According to PBEsol, Mo$_{3}$Cu (Cmmm, #65) has a volume of 14 Å³ per atom.
At the PBEsol level, La$_{2}$CoGa (R3m, #160) shows a formation energy of -0.3 eV per atom.
At the MACE-MPA-0 (machine-learned potential) level, Ba$_{2}$PdH$_{4}$ (I4/mmm, #139) (remark: without LO-TO splitting) shows a highest zone-center phonon of 1774 cm⁻¹.
At the r2SCAN level, CaGa$_{2}$SiP$_{3}$N (Cm, #8) (remark: doubtful) shows a mean electronic relative permittivity of 9.527 and a long-wavelength refractive index (mean over directions) of 3.087.